Computed values

We ran HSE on columbite manganese niobate and found that its calculated band gap is 3.43 eV.
When orthorhombic H$_{2}$LiO$_{8}$P$_{2}$V (P2$_{1}$2$_{1}$2, orthorhombic) is calculated with r2SCAN+U+rVV10, the volume per atom is 9.8 Å³ per atom.
We ran HSE on orthorhombic Hf$_{2}$N$_{4}$Zr (Cmcm, orthorhombic) and found that its HSE06 Young's modulus is 354 GPa, its rigidity modulus is 140.2 GPa, its K$_{HSE06}$ is 249 GPa and its ν$_{poly}$ is 0.263.
We ran r²SCAN on cubic O$_{3}$SrV (Pm-3m, cubic) and found that its highest magnetic moment on any atom is 0.82 μ_B, its saturation magnetic polarisation J$_{s}$ is 0.21 T, its Fermi-level spin polarization magnitude is 99 % and its lowest energy among non-FM spin configurations, referenced to FM is 4 meV per magnetic atom.
We ran r2SCAN+rVV10 on Ag2SiS3 (P21/c) and found that its net magnetic moment μ is 0.00 μB per atom.
When scheelite zirconium germanate is calculated with r²SCAN, the bulk elastic modulus is 228 GPa. In the lab, it shows a bulk modulus of 238 GPa.
When Nb2SnC MAX phase (P63/mmc) is calculated with linear response in r2SCAN, the EPC constant λ calculated with r2SCAN is 0.47.
When the orthorhombic CuKLa$_{2}$Se$_{4}$(011) surface (Cmcm, orthorhombic) is calculated with r2SCAN+rVV10, the surface energy is 0.67 J m-2.
We ran r2SCAN+rVV10 on the tetragonal InKSe$_{2}$(110) surface (I4/mcm, tetragonal) and found that its ionization potential (IP) is 3.75 eV.
We ran r²SCAN on Ruddlesden–Popper O$_{7}$Sr$_{3}$Ti$_{2}$ and found that its calculated direct gap E$_{g}$^dir is 2.63 eV.
When Rb6Au2Se (Immm) is calculated with r2SCAN+rVV10, the volume per atom is 44.7 Å³ per atom.
We ran r²SCAN on tetragonal ErPSe$_{4}$ (I4$_{1}$/acd, tetragonal) (remark: 4f moments left out) and found that its net magnetic moment μ is 0.00 μB per atom.